| compound | case | functional | remark | uncorrected vacancy formation energy referenced to O2 at 0 K [eV] |
|---|---|---|---|---|
| (001)-oriented polar orthorhombic Hf0.5Zr0.5O2 (space group Pca2_1) between short-circuited (0001)-oriented ruthenium electrodes | 8 cation planes thick, ordered alloy, hcp Ru strained to fit the film, abrupt single-domain model, polarization counted from cubic fluorite, polarized from bottom to top, with one O vacancy in the outermost layer at the bottom interface, one per 79 Å², neutral cell | PBEsol on r2SCAN+rVV10 geometries | not checked against measurements; the electrode is strained by up to 5.9% | 3.31 |